Computed values

According to LAK on r2SCAN geometries, an O vacancy (charge +1; the missing O was bonded to 2 In and 2 Zn; nearest metals Zn at 1.7 Å, In at 2.1 Å, In at 2.2 Å, Zn at 2.9 Å and Zn at 3.4 Å) in amorphous 5:1:3 indium-gallium-zinc oxide (remark: not checked against measurements; a learned potential made the glass; the structure isn't a minimum in HSE06; it may ionize in a larger cell; this form is never the stable one in HSE06) has a standard deviation of the whole ESR pattern from In, Ga and H hyperfine splittings of 142.4 mT, a standard deviation of the whole ESR pattern from In, Ga and H hyperfine splittings (without the nucleus that adds most) of 21.5 mT and a participation ratio of the spin (as a share of a cell of about 170 atoms) of 0.083.
According to r2SCAN meta-GGA, an O vacancy (charge +1; the missing O was bonded to 3 Ga; nearest metals Ga at 1.6 Å, Ga at 1.8 Å, Ga at 2.4 Å, Ga at 3.6 Å and Ga at 3.7 Å) in amorphous 1:4:1 indium-gallium-zinc oxide (remark: not checked against measurements; a learned potential made the glass; this form is never the stable one in HSE06) has a standard deviation of the whole ESR pattern from In, Ga and H hyperfine splittings of 62.7 mT, a standard deviation of the whole ESR pattern from In, Ga and H hyperfine splittings (without the nucleus that adds most) of 32.4 mT and a participation ratio of the spin (as a share of a cell of about 170 atoms) of 0.041.
According to r2SCAN meta-GGA, an O vacancy (charge +1; the missing O was bonded to 1 In, 1 Ga and 2 Zn; nearest metals Ga at 1.8 Å, Zn at 2.1 Å, In at 2.3 Å, Zn at 2.7 Å and Ga at 3.5 Å) in amorphous phase of InGaZnO4 (270 K/ps quench) (remark: not checked against measurements; a learned potential made the glass; it may ionize in a larger cell; this form is never the stable one in HSE06) has a standard deviation of the whole ESR pattern from In, Ga and H hyperfine splittings of 45.2 mT, a standard deviation of the whole ESR pattern from In, Ga and H hyperfine splittings (without the nucleus that adds most) of 19.7 mT and a participation ratio of the spin (as a share of a cell of about 170 atoms) of 0.059.
According to r2SCAN meta-GGA, an O vacancy (charge +1; the missing O was bonded to 2 In and 2 Zn; nearest metals Zn at 1.8 Å, In at 2.2 Å, In at 2.5 Å, Zn at 2.6 Å and Ga at 3.3 Å) in amorphous In-Ga-Zn oxide (In:Ga:Zn = 1:1:2) (remark: not checked against measurements; a learned potential made the glass; this form is never the stable one in HSE06) has a standard deviation of the whole ESR pattern from In, Ga and H hyperfine splittings of 136.5 mT, a standard deviation of the whole ESR pattern from In, Ga and H hyperfine splittings (without the nucleus that adds most) of 43.1 mT and a participation ratio of the spin (as a share of a cell of about 160 atoms) of 0.081.
According to HSE06 on r2SCAN geometries, an O vacancy (charge +1; the missing O was bonded to 3 In and 1 Zn; nearest metals Zn at 1.9 Å, In at 2.0 Å, In at 2.4 Å, In at 2.7 Å and Zn at 3.5 Å) in amorphous In-Ga-Zn oxide (In:Ga:Zn = 2:1:1) (remark: not checked against measurements; a learned potential made the glass; this form is never the stable one in HSE06) has a standard deviation of the whole ESR pattern from In, Ga and H hyperfine splittings of 233.2 mT, a standard deviation of the whole ESR pattern from In, Ga and H hyperfine splittings (without the nucleus that adds most) of 13.5 mT and a participation ratio of the spin (as a share of a cell of about 170 atoms) of 0.050.
According to HSE06 on r2SCAN geometries, an O vacancy holding one H (charge 0; as H on metal; the missing O was bonded to 2 In and 1 Ga; nearest metals Ga at 1.8 Å, In at 2.3 Å, In at 2.6 Å, In at 3.7 Å and In at 3.7 Å) in amorphous InGaO_x (In/Ga = 1/1) (remark: not checked against measurements; a learned potential made the glass; it may ionize in a larger cell; this form is never the stable one in HSE06) has a standard deviation of the whole ESR pattern from In, Ga and H hyperfine splittings of 803.3 mT, a standard deviation of the whole ESR pattern from In, Ga and H hyperfine splittings (without the nucleus that adds most) of 19.9 mT and a participation ratio of the spin (as a share of a cell of about 180 atoms) of 0.022.
At the r2SCAN meta-GGA level, an O vacancy (charge +1; the missing O was bonded to 4 In; nearest metals In at 2.0 Å, In at 2.3 Å, In at 2.4 Å, In at 2.8 Å and Zn at 3.7 Å) in amorphous InZnO_x (In/Zn = 2/1) (remark: not checked against measurements; a learned potential made the glass; the structure isn't a minimum in HSE06; it may ionize in a larger cell; this form is never the stable one in HSE06) shows a standard deviation of the whole ESR pattern from In, Ga and H hyperfine splittings of 399.2 mT, a standard deviation of the whole ESR pattern from In, Ga and H hyperfine splittings (without the nucleus that adds most) of 18.7 mT and a participation ratio of the spin (as a share of a cell of about 170 atoms) of 0.040.
According to r2SCAN meta-GGA, an O vacancy (charge +1; the missing O was bonded to 1 In and 3 Zn; nearest metals Zn at 1.7 Å, In at 1.8 Å, Zn at 2.2 Å, Zn at 2.7 Å and In at 3.2 Å) in amorphous InZnO_x (In/Zn = 1/2) (remark: not checked against measurements; a learned potential made the glass; it may ionize in a larger cell; this form is never the stable one in HSE06) has a standard deviation of the whole ESR pattern from In, Ga and H hyperfine splittings of 189.3 mT, a standard deviation of the whole ESR pattern from In, Ga and H hyperfine splittings (without the nucleus that adds most) of 25.9 mT and a participation ratio of the spin (as a share of a cell of about 160 atoms) of 0.088.
At the HSE06 on r2SCAN geometries level, an O vacancy (charge +1; the missing O was bonded to 4 In; nearest metals In at 2.1 Å, In at 2.2 Å, In at 2.5 Å, In at 2.6 Å and In at 3.6 Å) in amorphous 3:1:1 indium-gallium-zinc oxide (remark: not checked against measurements; a learned potential made the glass; the structure isn't a minimum in HSE06; this form is never the stable one in HSE06) shows a standard deviation of the whole ESR pattern from In, Ga and H hyperfine splittings of 279.6 mT, a standard deviation of the whole ESR pattern from In, Ga and H hyperfine splittings (without the nucleus that adds most) of 167.0 mT and a participation ratio of the spin (as a share of a cell of about 170 atoms) of 0.049.
According to LAK on r2SCAN geometries, an O vacancy (charge +1; the missing O was bonded to 2 In and 1 Zn; nearest metals In at 2.1 Å, In at 2.3 Å, Zn at 2.3 Å, In at 3.0 Å and In at 3.2 Å) in amorphous 2:1:3 indium-gallium-zinc oxide (remark: not checked against measurements; a learned potential made the glass; this form is never the stable one in HSE06) has a standard deviation of the whole ESR pattern from In, Ga and H hyperfine splittings of 343.7 mT, a standard deviation of the whole ESR pattern from In, Ga and H hyperfine splittings (without the nucleus that adds most) of 15.8 mT and a participation ratio of the spin (as a share of a cell of about 160 atoms) of 0.048.
At the LAK on r2SCAN geometries level, an O vacancy holding one H (charge 0; as H on metal; the missing O was bonded to 2 Ga and 1 Zn; nearest metals Zn at 1.6 Å, Ga at 1.9 Å, Ga at 2.2 Å, Zn at 3.3 Å and Zn at 3.6 Å) in amorphous GaZnO_x (Ga/Zn = 2/1) (remark: not checked against measurements; a learned potential made the glass; this form is never the stable one in HSE06) shows a standard deviation of the whole ESR pattern from In, Ga and H hyperfine splittings of 56.9 mT, a standard deviation of the whole ESR pattern from In, Ga and H hyperfine splittings (without the nucleus that adds most) of 13.4 mT and a participation ratio of the spin (as a share of a cell of about 170 atoms) of 0.047.
According to HSE06 on r2SCAN geometries, an O vacancy (charge +1; the missing O was bonded to 1 Ga and 2 Zn; nearest metals Ga at 1.8 Å, Zn at 1.8 Å, Zn at 1.8 Å, Zn at 3.1 Å and Zn at 3.4 Å) in amorphous GaZnO_x (Ga/Zn = 1/5) (remark: not checked against measurements; a learned potential made the glass; this form is never the stable one in HSE06) has a standard deviation of the whole ESR pattern from In, Ga and H hyperfine splittings of 42.0 mT, a standard deviation of the whole ESR pattern from In, Ga and H hyperfine splittings (without the nucleus that adds most) of 4.6 mT and a participation ratio of the spin (as a share of a cell of about 150 atoms) of 0.066.
According to HSE06 on r2SCAN geometries, an O vacancy (charge +1; the missing O was bonded to 3 Ga; nearest metals Ga at 1.9 Å, Ga at 2.2 Å, Ga at 2.3 Å, Ga at 3.3 Å and Ga at 3.4 Å) in Ga2O3 with an amorphous structure (remark: not checked against measurements; a learned potential made the glass; this form is never the stable one in HSE06) has a standard deviation of the whole ESR pattern from In, Ga and H hyperfine splittings of 125.4 mT, a standard deviation of the whole ESR pattern from In, Ga and H hyperfine splittings (without the nucleus that adds most) of 2.4 mT and a participation ratio of the spin (as a share of a cell of about 180 atoms) of 0.019.
At the r2SCAN meta-GGA level, an O vacancy holding one H (charge 0; as H on metal; the missing O was bonded to 2 Ga and 2 Zn; nearest metals Zn at 1.8 Å, Zn at 2.2 Å, Ga at 2.7 Å, Ga at 3.1 Å and Ga at 3.4 Å) in amorphous 1:3:6 indium-gallium-zinc oxide (remark: not checked against measurements; a learned potential made the glass; this form is never the stable one in HSE06) shows a standard deviation of the whole ESR pattern from In, Ga and H hyperfine splittings of 86.9 mT, a standard deviation of the whole ESR pattern from In, Ga and H hyperfine splittings (without the nucleus that adds most) of 5.5 mT and a participation ratio of the spin (as a share of a cell of about 150 atoms) of 0.044.
At the LAK on r2SCAN geometries level, an O vacancy (charge +1; the missing O was bonded to 1 In, 1 Ga and 1 Zn; nearest metals Ga at 1.9 Å, Zn at 2.3 Å, In at 2.6 Å, Zn at 3.0 Å and In at 3.5 Å) in amorphous 4:2:3 indium-gallium-zinc oxide (remark: not checked against measurements; a learned potential made the glass; it may ionize in a larger cell; this form is never the stable one in HSE06) shows a standard deviation of the whole ESR pattern from In, Ga and H hyperfine splittings of 118.7 mT, a standard deviation of the whole ESR pattern from In, Ga and H hyperfine splittings (without the nucleus that adds most) of 15.8 mT and a participation ratio of the spin (as a share of a cell of about 170 atoms) of 0.027.
According to LAK on r2SCAN geometries, interstitial H (charge 0; as H on metal; nearest metals Zn at 1.7 Å, Zn at 2.1 Å, Zn at 2.5 Å, Zn at 2.8 Å and Zn at 3.1 Å) in amorphous InZnO_x (In/Zn = 1/3) (remark: not checked against measurements; a learned potential made the glass; the structure isn't a minimum in HSE06; this form is never the stable one in HSE06) has a standard deviation of the whole ESR pattern from In, Ga and H hyperfine splittings of 14.1 mT, a standard deviation of the whole ESR pattern from In, Ga and H hyperfine splittings (without the nucleus that adds most) of 3.5 mT and a participation ratio of the spin (as a share of a cell of about 150 atoms) of 0.057.
At the LAK on r2SCAN geometries level, an O vacancy (charge +1; the missing O was bonded to 3 In; nearest metals In at 1.8 Å, In at 2.0 Å, In at 2.2 Å, In at 3.6 Å and In at 3.6 Å) in amorphous InZnO_x (In/Zn = 5/1) (remark: not checked against measurements; a learned potential made the glass; this form is never the stable one in HSE06) shows a standard deviation of the whole ESR pattern from In, Ga and H hyperfine splittings of 270.6 mT, a standard deviation of the whole ESR pattern from In, Ga and H hyperfine splittings (without the nucleus that adds most) of 17.4 mT and a participation ratio of the spin (as a share of a cell of about 170 atoms) of 0.056.
According to HSE06 on r2SCAN geometries, an O vacancy holding one H (charge 0; as H on metal; the missing O was bonded to 1 In and 2 Ga; nearest metals Ga at 1.9 Å, Ga at 1.9 Å, Zn at 3.0 Å, Ga at 3.1 Å and Ga at 3.2 Å) in amorphous 1:2:1 indium-gallium-zinc oxide (remark: not checked against measurements; a learned potential made the glass; this form is never the stable one in HSE06) has a standard deviation of the whole ESR pattern from In, Ga and H hyperfine splittings of 568.0 mT, a standard deviation of the whole ESR pattern from In, Ga and H hyperfine splittings (without the nucleus that adds most) of 41.5 mT and a participation ratio of the spin (as a share of a cell of about 170 atoms) of 0.032.
At the r2SCAN meta-GGA level, an O vacancy (charge +1; the missing O was bonded to 2 In, 1 Ga and 1 Zn; nearest metals In at 1.7 Å, In at 1.9 Å, Ga at 2.2 Å, Zn at 3.0 Å and Ga at 3.4 Å) in amorphous In-Ga-Zn oxide (In:Ga:Zn = 3:1:2) (remark: not checked against measurements; a learned potential made the glass; it may ionize in a larger cell; this form is never the stable one in HSE06) shows a standard deviation of the whole ESR pattern from In, Ga and H hyperfine splittings of 328.6 mT, a standard deviation of the whole ESR pattern from In, Ga and H hyperfine splittings (without the nucleus that adds most) of 97.2 mT and a participation ratio of the spin (as a share of a cell of about 170 atoms) of 0.058.
According to HSE06 on r2SCAN geometries, an O vacancy (charge +1; the missing O was bonded to 3 In and 1 Zn; nearest metals In at 2.0 Å, Zn at 2.1 Å, In at 2.2 Å, In at 2.6 Å and Zn at 3.6 Å) in amorphous 2:1:2 indium-gallium-zinc oxide (remark: not checked against measurements; a learned potential made the glass; this form is never the stable one in HSE06) has a standard deviation of the whole ESR pattern from In, Ga and H hyperfine splittings of 385.8 mT, a standard deviation of the whole ESR pattern from In, Ga and H hyperfine splittings (without the nucleus that adds most) of 11.9 mT and a participation ratio of the spin (as a share of a cell of about 160 atoms) of 0.039.
At the HSE06 on r2SCAN geometries level, an O vacancy (charge +1; the missing O was bonded to 1 In and 2 Ga; nearest metals In at 1.9 Å, Ga at 1.9 Å, Ga at 2.3 Å, Ga at 3.1 Å and Ga at 3.7 Å) in amorphous In-Ga oxide (In:Ga = 1:2) (remark: not checked against measurements; a learned potential made the glass; this form is never the stable one in HSE06) shows a standard deviation of the whole ESR pattern from In, Ga and H hyperfine splittings of 246.0 mT, a standard deviation of the whole ESR pattern from In, Ga and H hyperfine splittings (without the nucleus that adds most) of 37.2 mT and a participation ratio of the spin (as a share of a cell of about 180 atoms) of 0.045.
According to LAK on r2SCAN geometries, an O vacancy holding two H (charge +1; as one H on metal and a hydroxyl; the missing O was bonded to 2 Ga and 2 Zn; nearest metals Zn at 1.7 Å, Ga at 1.9 Å, Ga at 2.3 Å, Zn at 2.5 Å and Ga at 3.4 Å) in amorphous 1:3:2 indium-gallium-zinc oxide (remark: not checked against measurements; a learned potential made the glass; it may ionize in a larger cell; this form is never the stable one in HSE06) has a standard deviation of the whole ESR pattern from In, Ga and H hyperfine splittings of 60.6 mT, a standard deviation of the whole ESR pattern from In, Ga and H hyperfine splittings (without the nucleus that adds most) of 32.5 mT and a participation ratio of the spin (as a share of a cell of about 170 atoms) of 0.055.
According to HSE06 on r2SCAN geometries, an O vacancy (charge +1; the missing O was bonded to 4 Zn; nearest metals Zn at 1.8 Å, Zn at 2.0 Å, Zn at 2.1 Å, Ga at 2.9 Å and Zn at 3.0 Å) in amorphous GaZnO_x (Ga/Zn = 1/2) (remark: not checked against measurements; a learned potential made the glass; this form is never the stable one in HSE06) has a standard deviation of the whole ESR pattern from In, Ga and H hyperfine splittings of 1.0 mT, a standard deviation of the whole ESR pattern from In, Ga and H hyperfine splittings (without the nucleus that adds most) of 0.7 mT and a participation ratio of the spin (as a share of a cell of about 160 atoms) of 0.064.
According to HSE06 on r2SCAN geometries, an O vacancy holding one H (charge 0; as H on metal; the missing O was bonded to 3 Ga; nearest metals Ga at 1.3 Å, Ga at 1.7 Å, Ga at 2.8 Å, Ga at 3.3 Å and Ga at 3.5 Å) in amorphous GaZnO_x (Ga/Zn = 5/1) (remark: not checked against measurements; a learned potential made the glass; this form is never the stable one in HSE06) has a standard deviation of the whole ESR pattern from In, Ga and H hyperfine splittings of 80.9 mT, a standard deviation of the whole ESR pattern from In, Ga and H hyperfine splittings (without the nucleus that adds most) of 39.9 mT and a participation ratio of the spin (as a share of a cell of about 170 atoms) of 0.046.